{"compound": "GeO₆Ti₂Zn", "space_group": "R3", "system": "-3% biaxial strain parallel to (0001), zero out-of-plane strain", "method": "DFT-PBEsol", "remark": "doubtful", "conduction-band effective mass [m₀]": 1.67}
{"compound": "Li3PO4", "space_group": "Pnma", "system": "-3% biaxial strain in the (001) plane, other dimensions held", "method": "DFT-PBEsol", "conduction-band effective mass [m₀]": 0.64}
{"compound": "GeMgO₂", "space_group": "Cmc2₁", "method": "r2SCAN+rVV10", "conduction-band effective mass [m₀]": 0.40}
{"compound": "KSrZrNbO6", "space_group": "P42/mmc", "method": "DFT-r2SCAN", "conduction-band effective mass [m₀]": 0.53}
{"compound": "CdGa₂GeN₄", "space_group": "I4̄", "system": "+1.5% biaxial strain parallel to (001), zero out-of-plane strain", "method": "DFT-PBEsol", "conduction-band effective mass [m₀]": 0.11}
{"compound": "NaNbO₂S", "space_group": "P4/mmm", "system": "under 20 GPa", "method": "DFT-PBEsol", "conduction-band effective mass [m₀]": 0.20}
{"compound": "ordered Ga₀.₇₅Al₀.₂₅N", "space_group": "Amm2", "system": "under 1.5 GPa", "method": "DFT-PBEsol", "conduction-band effective mass [m₀]": 0.20}
{"compound": "sulvanite Cu₃S₄V", "method": "DFT-r2SCAN", "conduction-band effective mass [m₀]": 1.76}
{"compound": "pyrophanite (MnO₃Ti)", "space_group": "R3̄", "system": "+2% axial strain along [0001] at fixed cross-section", "method": "DFT-PBEsol", "remark": "doubtful", "conduction-band effective mass [m₀]": 2.31}
{"compound": "cadmium indium aluminum oxide (CdInAlO₄)", "space_group": "R3m", "system": "+4.5% [112̄0]/[0001] shear strain", "method": "DFT-PBE", "conduction-band effective mass [m₀]": 0.21}
{"compound": "indium scandium aluminum oxide (In₂ScAlO₆)", "space_group": "Cm", "system": "under uniaxial strain of -3% in the [100] direction", "method": "DFT-PBE", "conduction-band effective mass [m₀]": 0.30}
{"compound": "AsHLi₄", "space_group": "I4₁/a", "method": "DFT-PBE", "conduction-band effective mass [m₀]": 0.32}
{"compound": "lithium aluminum hydride (LiAlH₄)", "space_group": "I4₁/a", "system": "under uniaxial strain of +1% in the [001] direction", "method": "DFT-PBEsol", "conduction-band effective mass [m₀]": 0.49}
{"compound": "ordered Sc₀.₈In₀.₂N", "space_group": "R3̄m", "method": "PW91", "conduction-band effective mass [m₀]": 0.38}
{"compound": "zirconium iodide (ZrI₄)", "space_group": "P2/c", "method": "DFT (LDA)", "remark": "doubtful", "conduction-band effective mass [m₀]": 1.51}
{"compound": "ScGa2Al2N5", "space_group": "R3m", "system": "at 5 GPa", "method": "DFT-PBEsol", "conduction-band effective mass [m₀]": 0.25}